{"formula": "Si(111) surface with each topmost Si atom bonded to one H atom", "case": "etch step (*Si)GeH2F + H2O(g) → *SiH + GeH2F(OH)(g) (H2O breaking the last Ge-Si back bond), 1.15 nm² cell", "xc": "HSE06-D3(BJ)//r2SCAN+rVV10", "remark": "its k-points omit Γ, so the gap may be too wide", "slab LUMO energy vs. vacuum after reaction, with any gas-phase product removed [eV]": -3.42}
{"formula": "Ge(111), with one Cl on each top Ge atom", "case": "etch step (*Ge)3GeCl + MeOH(g) → (*Ge)3Ge(OCH3) + HCl(g) (MeOH replacing Cl), 1.25 nm² cell", "xc": "r2SCAN+rVV10", "remark": "its k-points omit Γ, so the gap may be too wide", "slab LUMO energy vs. vacuum after reaction, with any gas-phase product removed [eV]": -4.67}
{"formula": "α-cristobalite SiO2(101) at a single-silanol coverage of 4.9 groups/nm²", "case": "etch step (*O)Si(OH)3 + HCOOH(g) → *OH + Si(OCHO)(OH)3(g) (HCOOH breaking the last Si-O back bond; once the site has reacted with 2 H2O), 1.63 nm² cell", "xc": "HSE06-D3(BJ)//r2SCAN+rVV10", "slab LUMO energy vs. vacuum after reaction, with any gas-phase product removed [eV]": -1.34}
{"formula": "Si0.5Ge0.5(100) with coadsorbed OH (on every dimer Si) and H (on every dimer Ge) in an alternating-side pattern along the row", "case": "etch step (*Ge)(*GeH)(*Si)Si(OH) + HF(g) + HF(g) → (*GeH)(*Si)SiF(OH) + *GeH + HF(g) (HF breaking the Si-Ge back bond, with a second HF as the proton's relay), at the Si that starts bonded to O at 1.66, Si at 2.36, Ge at 2.39 and Ge at 2.47 Å, whose 2.39 Å bond breaks, 1.22 nm² cell", "xc": "HSE06-D3(BJ)//r2SCAN+rVV10", "remark": "its k-points omit Γ, so the gap may be too wide; one random arrangement of the alloy", "slab LUMO energy vs. vacuum after reaction, with any gas-phase product removed [eV]": -3.12}
{"formula": "β-Si3N4(0001) (NH2: 6.0 nm⁻², NH: 6.0 nm⁻²)", "case": "etch step (*N)2(*NH)SiCl + HF(g) → (*N)2(*NH)SiF + HCl(g) (HF replacing Cl), 1.50 nm² cell", "xc": "HSE06-D3(BJ)//r2SCAN+rVV10", "slab LUMO energy vs. vacuum after reaction, with any gas-phase product removed [eV]": -0.74}